Simulation summary

Q: What does r2SCAN+rVV10 give for ordered Hg0.5Zn0.5Te (P-4m2)?
A: The E_form is -0.34 eV per atom.

Task: estimate the DFT-r2SCAN result for Mg2B24C (P-4n2).
Answer: E_form -0.16 eV per atom

Q: What does DFT-r2SCAN give for NaPd2In (Fm-3m)?
A: The E_form is -0.40 eV per atom.

Task: estimate the DFT-r2SCAN result for Cs2LuF5 (Cm).
Answer: E_form -3.61 eV per atom

Task: estimate the DFT-r2SCAN result for Li3NHBr (R3m).
Answer: E_form -0.94 eV per atom

Q: What does r2SCAN+D4 give for NbSeBr (C2/m)?
A: The E_form is -1.08 eV per atom.

Q: What does DFT-r2SCAN give for LiYNi2As2 (P-3m1)?
A: The E_form is -0.88 eV per atom.

Task: estimate the DFT-r2SCAN result for LaCdSnSb (P4/nmm).
Answer: E_form -0.65 eV per atom

Task: estimate the r2SCAN+rVV10 result for rucklidgeite (PbBi2Te4).
Answer: E_form -0.33 eV per atom
In the lab, it shows a formation enthalpy of -150 kJ/mol.

Q: What does DFT-r2SCAN give for CaNbPt (F-43m)?
A: The E_form is -0.03 eV per atom.

Q: What does r2SCAN+rVV10 give for LiGaH4 (I-4)?
A: The E_form is -0.13 eV per atom.

Q: What does r2SCAN+rVV10 give for Cs2Au3Zn3 (P3m1)?
A: The E_form is -0.23 eV per atom.

Q: What does DFT-r2SCAN give for ordered Sr0.5Ca0.5Hg2 (P6/mmm)?
A: The E_form is -0.55 eV per atom.

Task: estimate the DFT-r2SCAN result for K2Au3In (Pmma).
Answer: E_form -0.40 eV per atom

Q: What does DFT-HSE06 give for pre-perovskite PbTiO3?
A: The E_form is -2.38 eV per atom.
When PbTiO3 (macedonite, P4mm) is measured, the formation enthalpy is -1198.7 kJ/mol (298.15 K).

Task: estimate the DFT-HSE06 result for Cu2In2SiS6 (Cc).
Answer: E_form -0.63 eV per atom